Calculated properties

When tetragonal MgCdZn$_2$O$_4$ (I$\bar{4}$m2, no. 119) (under biaxial strain of +3% in the (001) plane) is calculated with r2SCAN, the calculated band gap E$_g$ is 0.9 eV. When trigonal LuZr$_3$Al$_8$ (P3m1, no. 156) is calculated with r2SCAN+D3(BJ), the calculated band gap E$_g$ is 0.0 eV. We ran r2SCAN50 on SnHgAg2Te4 (#121) and found that its calculated band gap E$_g$ is 2.5 eV. We ran PBEsol on Ge2BiSbSe5 (Cm) (+1% uniaxial strain along [100], other dimensions held) (remark: doubtful: the gap is so narrow that the bands may be crossed or inverted) and found that its calculated band gap E$_g$ is 0.0 eV. We ran DD-RSH-CAM on Ge2F2IBr (Cc) and found that its calculated band gap E$_g$ is 4.0 eV. When trigonal BaSrGa$_4$O$_8$ (P$\bar{3}$1m, no. 162) is calculated with GW (G0W0 from r2SCAN), the calculated band gap E$_g$ is 5.1 eV. We ran B1WC on monoclinic Ag$_2$AuGaF$_6$ (C2/m, no. 12) and found that its calculated band gap E$_g$ is 2.6 eV. We ran SCAN on Sr2AgGa3 (Pmm2) and found that its calculated band gap E$_g$ is 0.0 eV. When tetragonal Sc$_5$Co$_4$Ni (P4/mmm, no. 123) is calculated with PBEsol, the calculated band gap E$_g$ is 0.0 eV. We ran LDA on monoclinic Mo$_3$SSe$_4$Te (Cm, no. 8) (under biaxial strain of -1.2% in the (100) plane) and found that its calculated band gap E$_g$ is 0.7 eV. When HfS2 (P-3m1) is measured, the band gap is 1.9 eV. We ran rSCAN on HfS2 (Pbcn) and found that its calculated band gap E$_g$ is 1.2 eV. In the lab, HfSe2 (P-3m1) shows a band gap of 1.1 eV. We ran HSE06+D3(BJ) on 1T-hafnium(IV) selenide (P$\bar{3}$m1, no. 164) and found that its calculated band gap E$_g$ is 1.2 eV. When hexagonal BaPtAs (P$\bar{6}$m2, no. 187) is calculated with HSE06, the calculated band gap E$_g$ is 0.0 eV. We ran HSE06 on In2AlN3 (I-4m2) (+0.75% biaxial strain in the (001) plane) and found that its calculated band gap E$_g$ is 1.5 eV. We ran HSE06 on monoclinic HgTl$_2$PbCl$_4$ (C2/m, no. 12) (under biaxial strain of -3% in the (100) plane) and found that its calculated band gap E$_g$ is 2.4 eV. Experimentally, P (black, Cmce) has a band gap of 0.31 eV (electrical and photoconductivity measurements). We ran optB88-vdW on monoclinic elemental phosphorus (P) (P2/m, no. 10) and found that its calculated band gap E$_g$ is 0.0 eV. When CdH4O2Br2 (C2/m) (on the lattice of MgH4O2Br2) is calculated with GW (G0W0 from r2SCAN), the calculated band gap E$_g$ is 5.9 eV. We ran LDA on trigonal PdCuSb$_2$ (P$\bar{3}$m1, no. 164) (fixed PdAuSb$_2$ cell) and found that its calculated band gap E$_g$ is 0.0 eV. When vacancy-ordered double perovskite Rb$_2$SeBr$_6$ is calculated with HSEsol, the calculated band gap E$_g$ is 2.6 eV. When hexagonal Ta$_2$TiN$_3$ (P$\bar{6}$2c, no. 190) is calculated with PBEsol, the calculated band gap E$_g$ is 0.0 eV. When hexagonal BaPdO$_3$ (P6$_3$mc, no. 186) is calculated with HSE06, the calculated band gap E$_g$ is 3.3 eV. We ran LDA on tetragonal AgTlTe (P4/nmm, no. 129) and found that its calculated band gap E$_g$ is 0.3 eV. We ran HISS on monoclinic ordered Ga$_{0.5}$Al$_{0.5}$As (Cm, no. 8) and found that its calculated band gap E$_g$ is 2.1 eV. We ran AK13 on InGaAl3Sb5 (R3m) and found that its calculated band gap E$_g$ is 0.8 eV. We ran r2SCAN+rVV10 on orthorhombic MgInNO (Pmc2$_1$, no. 26) and found that its calculated band gap E$_g$ is 0.9 eV. We ran r2SCAN on trigonal Ga$_2$AlN$_2$As (P3m1, no. 156) (fixed Ga$_2$AlN$_2$P cell) and found that its calculated band gap E$_g$ is 0.0 eV. We ran HSE06 on trigonal ZrSiC$_2$ (P3m1, no. 156) (under 2.5 GPa pressure) and found that its calculated band gap E$_g$ is 1.4 eV. When monoclinic C$_2$F$_6$S (P2$_1$/m, no. 11) (under 3 GPa pressure) is calculated with HSE06+D3(BJ), the calculated band gap E$_g$ is 6.8 eV. We ran LDA (VWN) on FeOsRhGe (F-43m) and found that its calculated band gap E$_g$ is 0.0 eV. We ran r2SCAN on CaRuO4 (I41/a) (+1% biaxial strain in the (001) plane) and found that its calculated band gap E$_g$ is 0.8 eV. When Ba2Te2SeS (P1) (-2.4% biaxial strain in the (001) plane) is calculated with MS0, the calculated band gap E$_g$ is 0.4 eV. When tetragonal Mg$_2$CuAlSe$_4$ (I$\bar{4}$2m, no. 121) is calculated with r2SCAN+D3(BJ), the calculated band gap E$_g$ is 1.9 eV.